First-principles data

HSE06 run on rhombohedral ordered K0.5Na0.5Cl [R-3m, #166] finished: calculated band gap Eg = 6.4 eV
HSE06 run on triclinic W2CuTbO8 [P-1, #2] (remark: 4f levels left out) finished: calculated band gap Eg = 2.8 eV
HSE06 run on tetragonal Zn2SbI [I-42d, #122] finished: calculated band gap Eg = 2.1 eV
HSE06+D3 run on tetragonal AlGaAg2Se4 [I-4, #82] finished: calculated band gap Eg = 2.0 eV